First-principles data

compound  symmetry  case  method  result
MnP-type NiSi  #62  (001) in-plane biaxial strain of +3%  WC  D(E) averaged from about 0.2 eV below to about 0.2 eV above E_F 0.269 states/eV per atom
Mn6InSnC2  #123  -  WC  D(E) averaged from about 0.2 eV below to about 0.2 eV above E_F 0.768 states/eV per atom; degree of spin polarisation around E_F -40.58 %; maximum spin magnetic moment on a single atom 1.222 μB
BaVS3  #194  -  r2SCAN+D3(BJ)-ATM  D(E) averaged from about 0.2 eV below to about 0.2 eV above E_F 0.572 states/eV per atom; degree of spin polarisation around E_F 78.65 %; maximum spin magnetic moment on a single atom 0.983 μB
ordered CdTe0.75Se0.25  #221  -  PBE  D(E) averaged from about 0.2 eV below to about 0.2 eV above E_F 0.392 states/eV per atom